| Compound | Space group | Case | Functional | Phonon frequency at 50% of cumulative κ_lat (grain size 100 nm) [cm^-1] | Phonon frequency at 90% of cumulative κ_lat (grain size 100 nm) [cm^-1] |
|---|---|---|---|---|---|
| B6BrCs3H12S4 | P63mc | evaluated at temperature T = 300 K | r2SCAN meta-GGA | 27 | 65 |
| Sr5Mn5O13 | P4/m | at 600 K | r2SCAN+U | 73 | 348 |
| AgBa2Sb | Fm-3m | evaluated at temperature T = 300 K | r2SCAN+rVV10 | 48 | 79 |
| FeO5ScSr2 | Cmc21 | evaluated at temperature T = 300 K | r2SCAN+U | 88 | 276 |